{"compound": "northupite (Na3MgC2O6Cl)", "method": "DFT-r2SCAN", "Vzz at the Na nucleus [×10²¹ V/m²]": -0.51, "EFG asymmetry (Na)": 0.11, "Na quadrupolar coupling constant CQ (absolute value) [MHz]": 1.29, "highest-frequency Na NQR line [MHz]": 0.646, "Vzz at the Mg nucleus [×10²¹ V/m²]": 0.127, "EFG asymmetry (Mg)": 0.00}
{"compound": "SrAgAuIn", "space_group": "R3m", "method": "DFT-r2SCAN", "DOS at the Fermi level [per eV per atom]": 0.44}